DFT results

## hydroxylated h-La2O3(0001) with 10.0 OH nm⁻², adsorbed product of the step OH* + AcOH → OAc* + H2O, coverage 0.83 per nm²
r²SCAN on r²SCAN+rVV10 geometries results
remark: one of several forms of this termination; the surface is metastable, as it has a lower form; the product may have lower forms
ΔVL on adsorption with respect to the adsorbate-free substrate: -0.01 eV

## amorphous InGaZnO4 with 6.9 OH groups/nm², intact adsorbed XeF2, coverage 0.86 per nm²
r²SCAN on r²SCAN+rVV10 geometries results
remark: one small patch, and a learned potential made the glass; the surface is metastable, as it has a lower form; at best metastable, as a reacted form is lower
ΔVL on adsorption with respect to the adsorbate-free substrate: 0.00 eV

## hydroxylated α-Al2O3(0001), with 15.3 bridging OH per nm², intact adsorbed Ru(EtCp)2, coverage 0.73 per nm²
r²SCAN on r²SCAN+rVV10 geometries results
ΔVL on adsorption with respect to the adsorbate-free substrate: 0.03 eV

## NH2- and NH-covered beta-phase Si3N4(0001) (6.0 and 6.0 per nm², respectively), intact adsorbed SiH(NMe2)3, coverage 0.67 per nm²
r²SCAN on r²SCAN+rVV10 geometries results
ΔVL on adsorption with respect to the adsorbate-free substrate: -0.07 eV

## bare SnO2 rutile (110) surface, reacted hexafluoroacetylacetone (enol) (split into C5HF6O2 (on Sn) and H (on O)), coverage 0.78 per nm²
r²SCAN on r²SCAN+rVV10 geometries results
remark: other products may be lower
ΔVL on adsorption with respect to the adsorbate-free substrate: -0.38 eV

## amorphous SiO2 with 4.1 OH groups/nm², intact adsorbed MeNH2, coverage 0.69 per nm²
r²SCAN on r²SCAN+rVV10 geometries results
remark: one small patch, and a learned potential made the glass; the surface is metastable, as it has a lower form
ΔVL on adsorption with respect to the adsorbate-free substrate: -0.05 eV

## hydroxylated m-ZrO2(-111) at a bridging OH coverage of 4.5 nm⁻², intact adsorbed MeSO3H, coverage 0.75 per nm²
r²SCAN on r²SCAN+rVV10 geometries results
remark: at best metastable, as a reacted form is lower; a bond of the surface opens
ΔVL on adsorption with respect to the adsorbate-free substrate: 0.22 eV

## clean GaN(10-10), intact adsorbed acetylacetone (enol), coverage 1.01 per nm²
r²SCAN on r²SCAN+rVV10 geometries results
remark: at best metastable, as a reacted form is lower
ΔVL on adsorption with respect to the adsorbate-free substrate: -0.38 eV